compound; symmetry; functional; result
orthorhombic Ce3CmV4O16; C222, no. 21; r²SCAN+U; "electron density of states mass 0.64 m_e; effective density of conduction states at 300 K 1.3e+19 per cm³; distance to the next conduction band of its spin 0.31 eV; distance to the conduction bottom of the other spin 0.18 eV; hole mass 13 m_e; hole density of states mass 8.6 m_e"
monoclinic LiTi(CO3)(PO4); P21, no. 4; DFT (r2SCAN); "electron density of states mass 17 m_e; effective density of conduction states at 300 K 1.7e+21 per cm³; distance to the next conduction band 0.00 eV; hole mass 21 m_e; hole density of states mass 13 m_e; effective density of valence states at 300 K 1.2e+21 per cm³"
Sr2NpN3; Cmc21; DFT (r2SCAN); "electron density of states mass 6.5 m_e; effective density of conduction states at 300 K 4.2e+20 per cm³; distance to the next conduction band of its spin 0.00 eV; hole mass 1.6 m_e; hole density of states mass 3.3 m_e; effective density of valence states at 300 K 1.5e+20 per cm³"
rhombohedral BaBi2Al2O7; R32, no. 155; DFT (r2SCAN); "electron density of states mass 3.4 m_e; effective density of conduction states at 300 K 1.6e+20 per cm³; distance to the next conduction band 1.11 eV; hole mass 10 m_e; hole density of states mass 8.3 m_e; effective density of valence states at 300 K 6e+20 per cm³"
hexagonal Sr3Ca3As4P2; P-62m, no. 189; r²SCAN+rVV10; "electron density of states mass 0.57 m_e; effective density of conduction states at 300 K 1.1e+19 per cm³; distance to the next conduction band 0.25 eV; hole mass 0.58 m_e; hole density of states mass 0.91 m_e; effective density of valence states at 300 K 2.2e+19 per cm³"
monoclinic Ag2CdSiTe2Se2; C2, no. 5; r²SCAN+rVV10; "electron density of states mass 0.12 m_e; effective density of conduction states at 300 K 1e+18 per cm³; distance to the next conduction band 1.26 eV; hole mass 0.86 m_e; hole density of states mass 2.4 m_e; effective density of valence states at 300 K 9.5e+19 per cm³"
monoclinic Sr3CaU2N6; C2/m, no. 12; DFT (r2SCAN); "electron density of states mass 0.72 m_e; effective density of conduction states at 300 K 1.5e+19 per cm³; distance to the next conduction band of its spin 0.30 eV; hole density of states mass 17 m_e; effective density of valence states at 300 K 1.8e+21 per cm³; distance to the next valence band of its spin 0.09 eV"
orthorhombic K4Au2SbAs; Amm2, no. 38; r²SCAN+rVV10; "electron density of states mass 0.43 m_e; effective density of conduction states at 300 K 7e+18 per cm³; distance to the next conduction band 0.47 eV; hole mass 2.0 m_e; hole density of states mass 2.1 m_e; effective density of valence states at 300 K 7.7e+19 per cm³"
TlPuCl6; R-3; r²SCAN+rVV10; "electron density of states mass 28 m_e; effective density of conduction states at 300 K 3.8e+21 per cm³; distance to the next conduction band of its spin 0.12 eV; distance to the conduction bottom of the other spin 0.58 eV; hole mass 5.1 m_e; hole density of states mass 6.3 m_e"
orthorhombic Rb2FeSnBr6; Immm, no. 71; r²SCAN+U+rVV10; "electron density of states mass 1.6 m_e; effective density of conduction states at 300 K 5.2e+19 per cm³; distance to the next conduction band of its spin 0.12 eV; hole mass 0.95 m_e; hole density of states mass 1.9 m_e; effective density of valence states at 300 K 6.4e+19 per cm³"
KGa2VO6; C2/c; DFT (r2SCAN); "electron density of states mass 2.4 m_e; effective density of conduction states at 300 K 9.4e+19 per cm³; distance to the next conduction band 0.11 eV; hole mass 19 m_e; hole density of states mass 17 m_e; effective density of valence states at 300 K 1.8e+21 per cm³"
SrZrV2O8; P-3m1; DFT (r2SCAN); "electron density of states mass 2.4 m_e; effective density of conduction states at 300 K 9.3e+19 per cm³; distance to the next conduction band 0.00 eV; hole mass 2.2 m_e; hole density of states mass 3.8 m_e; effective density of valence states at 300 K 1.9e+20 per cm³"